Formula	System	Functional	Remark	Result
the reaction Ti(NH3)Br4* → Ti(HBr)(NH2)Br3* on N/Ti-terminated TiN(100)	-	rev-vdW-DF2	this method missed its lab check; further bonds break past the saddle	forward barrier Ea,fwd, referenced to the adsorbed reactant 1.44 eV
hydroxylated α-cristobalite SiO2(101) (single silanols, 4.9 OH/nm²)	C atom (in C9H23HfN3; bonded to 3 H and N; C-N 1.46 Å) of the adsorbed product of the step O-Hf(NEtMe)3* + H → O-Hf(NEtMe)2(NMeCHMe)* + H2 (earlier: Hf(NEtMe)4 binds at O-H and loses NEtMe as HNEtMe), coverage 0.61 per nm²	HSE06 ΔSCF on r2SCAN+rVV10 geometries	not checked against measurements; the product may have lower forms	change in C 1s binding energy from its value for C bonded to 3 H and one N in tetrakis(ethylmethylamido)hafnium(IV) vapour 0.45 eV
amorphous InGaZnO4 (cooled at 3 K/ps)	O atom (bonded to 3 Ga; 2.66 Å from the defect) at interstitial H (charge +1; as a hydroxyl; nearest metals Ga at 2.3 Å, Ga at 2.6 Å, In at 2.8 Å, In at 3.1 Å and In at 3.1 Å)	HSE06 on r2SCAN geometries	such values missed their lab check; a learned potential made the glass	nuclear quadrupole coupling constant C_Q of ¹⁷O 5.70 MHz
reaction Si(CH3)(N(C(CH3)(NCH3))(CH3))* → SiN(C(CH3)(NCH3))(CH3)* + CH3* on Ru(0001)	-	RPBE//rev-vdW-DF2	-	forward barrier Ea,fwd, referenced to the adsorbed reactant 1.33 eV
unsupported (-101) nanosheet comprising 8 cationic layers of m-HfO2 (P21/c)	with 5 H2O taken up on each face per 35 Å² cell	r2SCAN+rVV10	not checked against measurements; some molecules are loosely bound and turn easily; sensitive to the arrangement of H; the k-mesh can miss a band edge	IE (higher-E_vac face) 6.10 eV; ionization energy (IE) on the side with the lower vacuum energy 5.99 eV; electron affinity χ on the side with the higher vacuum level 1.45 eV; EA (lower-vacuum-level face) 1.34 eV; theoretical band gap (counting any surface states) 4.65 eV
reaction of SiH3-F with aqueous H3O⁺ that breaks the Si-F bond by acid hydrolysis	3 further explicit waters, etchant at 1 mol/L, associative path	ωB97M-V/SMD//B3LYP-D4	this method missed its lab check; the change with temperature is unreliable; probably too high, as the hydronium must stay beside the bond	Gibbs free energy barrier at 80 °C (largest rise from the reactants or any preceding minimum) 80.5 kJ mol⁻¹; base-10 logarithm of the per-bond Eyring rate in s⁻¹ at 80 °C and an etchant concentration of 1 mol L⁻¹ 1.0; Gibbs free energy barrier at 160 °C (largest rise from the reactants or any preceding minimum) 92.7 kJ mol⁻¹; base-10 logarithm of the per-bond Eyring rate in s⁻¹ at 160 °C and an etchant concentration of 1 mol L⁻¹ 1.8
bare Si(100), with buckled dimers (p(2×2))	surface Si atom (bonded to 3 Si, and to N of the adsorbate; 0.2 Å below the adsorbate-free surface's top heavy atom) beside reacted SiH3(NMe2) (split into SiH3 (on Si) and C2H6N (on Si)), coverage 0.85 per nm²	r2SCAN on r2SCAN+rVV10 geometries	other products may be lower	ground-state QTAIM charge of Si 1.00 e; Bader atomic charge q(Si) in the core-hole final state, hole charge counted -0.24 e
single Al atom on suspended 1H-MoS2 monolayer with a 21.8° 5-7 tilt grain boundary having S-S bonds	-	rev-vdW-DF2 on r2SCAN+rVV10 geometries	not checked against measurements; the highest hop lies on one face, not in the crossing; leaving the opening costs more	penetration barrier through the sheet from the most stable site 1.50 eV
bare Si0.5Ge0.5(100), with buckled dimers (p(2×2))	GeH4 adsorbed, 1.22 nm² cell	optB88-vdW//r2SCAN+rVV10	not checked against measurements; one random arrangement of the alloy	E_ads of the molecule (negative = bound) -0.43 eV
the gas-phase reaction TiH(OiPr)3 → Ti(OiPr)2 + iPrOH	-	transition-state theory on CCSD(T)//PBE0-D3(BJ)	not checked against measurements; the saddle lies below the separated products; the products need a change of spin	base-10 logarithm of the high-pressure limiting rate constant (in s⁻¹) at 200 °C -12.9; base-10 logarithm of the high-pressure limiting rate constant (in s⁻¹) at 300 °C -8.3; base-10 logarithm of the high-pressure limiting rate constant (in s⁻¹) at 400 °C -5.1
β-Si3N4(0001) surface with 6.0 NH2 and 6.0 NH groups per nm²	C atom (in C4H10AlO; bonded to H, O and 2 C) of the adsorbed product of the step N-H* + AlMe2(OiPr) → N-AlMe(OiPr)* + CH4, coverage 0.67 per nm²	PBEsol ΔSCF on r2SCAN+rVV10 geometries	its lab check passed, but had no case like this; the product may have lower forms	binding energy Eb of the carbon 1s level with respect to the vacuum level of the surface without adsorbates (calibrated to one measured line) 290.25 eV
net ALD reaction MoCl5(g) + 5/2 HCOOH(g) → Mo(s) + 5 HCl(g) + 5/2 CO2(g)	-	rev-vdW-DF2	this method missed its lab check, putting depositions too far uphill	ZPE-uncorrected reaction energy (electronic energies only) 0.71 eV; ΔG_rxn (200 °C, each gas at 1 bar) -2.08 eV; ΔG_rxn (300 °C, each gas at 1 bar) -2.57 eV; ΔG_rxn (400 °C, each gas at 1 bar) -3.05 eV